Calculated properties

crystal & method & remark & result \\
\hline
junction between PbZrxTi1−xO3 (x = 0.25) and PbSnO3 on KTaO3(001) & a dielectric-dependent hybrid + spin-orbit coupling & this method failed a lab check: barrier for electrons & conduction band offset of the second layer with respect to the first layer 0.230 eV \\
TiN (001)/In2O3 (11−20) (corundum type) stack & r²SCAN+rVV10 with HSE06 band edges & - & n-type Schottky barrier -0.679 eV \\
I-42d CuInTe2(110) on P3221 SiO2(01-11) & r²SCAN+rVV10 & - & ideal work of separation (W_sep) 0.0665 J m⁻²; shortest nearest-neighbour distance across the interface 1.99 Å; dipole potential step across the interface -0.818 eV \\
F-43m TbNiSb (100) on top of Pm-3m BaSnO3 (100) & r²SCAN+rVV10 with HSE06 band edges & 4f levels left out & valence band offset of the film with respect to the substrate 3.39 eV; conduction band offset of the film with respect to the substrate 1.25 eV \\
film of P63mc CdSe (10-10) on Pa-3 MgTe2 (100) & r²SCAN+rVV10 & - & ideal work of separation (W_sep) 0.412 J m⁻²; shortest nearest-neighbour distance across the interface 2.77 Å; dipole potential step across the interface 0.302 eV \\
film of P63/mcm Ti5Si3 (0001) on Pmn21 Cu3PSe4 (010) & r²SCAN+rVV10 & this method failed a lab check: work of separation & ideal work of separation (W_sep) 3.09 J m⁻² \\
film of I-42d CuGaTe2 (110) on Cmcm TlI (010) & r²SCAN+rVV10 & - & ideal work of separation (W_sep) 0.255 J m⁻²; shortest nearest-neighbour distance across the interface 2.71 Å; dipole potential step across the interface 0.593 eV \\
junction between BiAlxSc1−xO3 (x = 0.5) and LaAlxSc1−xO3 (x = 0.75) on SrTiO3(001) & a dielectric-dependent hybrid + spin-orbit coupling & - & valence band offset of the first layer with respect to the second layer 1.08 eV; calculated band gap of the first layer 3.16 eV; calculated band gap of the second layer 6.11 eV \\